Calculated properties

With MACE-MPA-0+D3(BJ) (machine-learned potential), we obtain for In2GaAlO6 (Cm) (remark: without LO-TO splitting) a maximum zone-center phonon frequency (no LO-TO splitting) of 721 1/cm. Calculations on GaAl2BAs4 (Cm) with DFT (PBEsol) (remark: doubtful: the gap is so narrow that the bands may be inverted) yield a directionally averaged hole effective mass (harmonic mean) of 0.194 m0.